Calculated properties

1. rhombohedral Ge3Si7 (R3m, No. 160), +0.8% (010) biaxial strain: PBEsol strain-induced change in total energy 1.567 meV per atom, average in-plane stress (tensile positive) 1.513 GPa
2. monoclinic W2Mo2S5Se3 (Pm, No. 6), -2.4% [100] uniaxial strain: GFN1-xTB (tight binding) strain-induced change in total energy 5.485 meV per atom, axial stress under uniaxial loading (tensile positive) -4.168 GPa
3. half-Heusler YPdBi, +3% [110] uniaxial strain: BLYP strain-induced change in total energy 5.683 meV per atom, axial stress under uniaxial loading (tensile positive) 2.390 GPa
4. rhombohedral GeBi2I2 (R-3m, No. 166), +2.4% (0001) biaxial strain: r²SCAN+rVV10 strain-induced change in total energy 8.351 meV per atom, average in-plane stress (tensile positive) 1.621 GPa
5. orthorhombic SnGeO4 (Cmmm, No. 65), +1% (001) biaxial strain: PBE+D3(BJ) strain-induced change in total energy 1.994 meV per atom, average in-plane stress (tensile positive) 3.123 GPa
6. rhombohedral PtNi3Al4 (R3, No. 146), +0.5% [0001] uniaxial strain: PET-OMAD-S (machine-learned potential) strain-induced change in total energy 0.164 meV per atom, axial stress under uniaxial loading (tensile positive) 0.857 GPa
7. trigonal TiSiC2 (P3m1, No. 156), biaxially strained by +2% in the (0001) plane, cell otherwise fixed: LDA strain-induced change in total energy 12.61 meV per atom, average in-plane stress (tensile positive) 9.326 GPa
8. rhombohedral Zn2TiSnO6 (R3, No. 146), +1.5% axial strain along [0001] at fixed cross-section: PBEsol strain-induced change in total energy 1.735 meV per atom, axial stress under uniaxial loading (tensile positive) 3.876 GPa
9. tetragonal Sr2TiRuO6 (P4/mmm, No. 123), biaxially strained by +2.4% in the (001) plane, cell otherwise fixed: PET-OMat-S (machine-learned potential) strain-induced change in total energy 15.94 meV per atom, average in-plane stress (tensile positive) 8.148 GPa
10. orthorhombic GaAl2N3 (Immm, No. 71), -2% (001) biaxial strain: SevenNet-l3i5+D3(BJ) (machine-learned potential) strain-induced change in total energy 12.96 meV per atom, average in-plane stress (tensile positive) -12.51 GPa
11. tetragonal SrBaZr2O6 (P4/mmm, No. 123), +1.5% axial strain along [100] at fixed cross-section: r2SCAN strain-induced change in total energy 2.954 meV per atom, axial stress under uniaxial loading (tensile positive) 4.587 GPa
12. monoclinic Ta3Nb4VN8 (Cm, No. 8), -2.4% (001) biaxial strain: SevenNet-l3i5 (machine-learned potential) strain-induced change in total energy 25.06 meV per atom, average in-plane stress (tensile positive) -15.88 GPa
13. rhombohedral Co2Pd2Mn (R3m, No. 160), biaxially strained by +2.4% in the (0001) plane, cell otherwise fixed: PET-OMat-S (machine-learned potential) strain-induced change in total energy 14.71 meV per atom, average in-plane stress (tensile positive) 7.063 GPa
14. tetragonal Li2PbGeS4 (I-4, No. 82), -3% (001) biaxial strain: SevenNet-0 (machine-learned potential) strain-induced change in total energy 3.893 meV per atom, average in-plane stress (tensile positive) -0.853 GPa
15. rhombohedral Ag3AsO3 (R3c, No. 161), +2% (0001) biaxial strain: SevenNet-0 (machine-learned potential) strain-induced change in total energy 2.729 meV per atom, average in-plane stress (tensile positive) 1.455 GPa
16. rhombohedral InGaO3 (R3c, No. 161), +1.6% [11-20] uniaxial strain: SevenNet-l3i5 (machine-learned potential) strain-induced change in total energy 1.837 meV per atom, axial stress under uniaxial loading (tensile positive) 3.229 GPa
17. tetragonal Fe3PtNi4 (P4/mmm, No. 123), +1% [001] uniaxial strain: MACE-MPA-0 (machine-learned potential) strain-induced change in total energy 0.789 meV per atom, axial stress under uniaxial loading (tensile positive) 2.145 GPa
18. orthorhombic BN (Fmm2, No. 42), -2.4% (010) biaxial strain: LDA strain-induced change in total energy 38.17 meV per atom, average in-plane stress (tensile positive) -31.68 GPa
19. monoclinic ZrPtS4 (P2/m, No. 10), -1.6% (100) biaxial strain: PBE+D3(BJ)-ATM strain-induced change in total energy 4.620 meV per atom, average in-plane stress (tensile positive) -2.361 GPa
20. rock-salt LaAs (Fm-3m, No. 225), +1% [111] uniaxial strain: PET-OMAD-S (machine-learned potential) strain-induced change in total energy 0.046 meV per atom, axial stress under uniaxial loading (tensile positive) 0.138 GPa
21. NbSeTe (P3m1), +2.25% biaxial strain in the (0001) plane: PBE+D3(BJ) strain-induced change in total energy 10.87 meV per atom, average in-plane stress (tensile positive) 3.372 GPa
22. Ti2Pt2SiGe (P-4m2), -3.6% uniaxial strain along [100]: r2SCAN strain-induced change in total energy 13.70 meV per atom, axial stress under uniaxial loading (tensile positive) -6.847 GPa
23. A15 Mo3Al (Pm-3n), +1.2% biaxial strain in the (001) plane: PET-OMAD-S (machine-learned potential) strain-induced change in total energy 6.541 meV per atom, average in-plane stress (tensile positive) 5.741 GPa
24. rhombohedral NbReS2Se2 (R3m, No. 160), +2% (0001) biaxial strain: PBE+D3(BJ) strain-induced change in total energy 9.160 meV per atom, average in-plane stress (tensile positive) 3.877 GPa